Task: estimate the MACE-MPA-0 (machine-learned potential) result for Ti2TaW2N5 (P3m1).
Answer: elastic constant C44 94.90 GPa, Poisson's ratio (Hill average) 0.319, longitudinal speed of sound in a polycrystal 6.840 km/s, transverse speed of sound in a polycrystal 3.526 km/s and elastic Debye temperature 545.5 K

Task: estimate the PET-OMAD-S (machine-learned potential) result for PdCuMg2 (P4/mmm, tetragonal).
Answer: elastic constant C44 60.57 GPa, Poisson's ratio (Hill average) 0.340, longitudinal speed of sound in a polycrystal 4.594 km/s, transverse speed of sound in a polycrystal 2.262 km/s and elastic Debye temperature 303.9 K